Crystal, Symmetry, Method, Result
Rb2NaCdF6 (rubidium sodium cadmium fluoride), "Fm-3m, No. 225", r2SCAN, permittivity at 633 nm (ε1) 3.3; permittivity at 633 nm (ε2) 0.12
Ra3ZnNb2O9, P-3m1, r2SCAN, mean Bader basin volume (Ra) 23.8 Å³; mean Bader basin volume (Zn) 9.3 Å³; mean Bader basin volume (Nb) 9.1 Å³; mean Bader basin volume (O) 12.9 Å³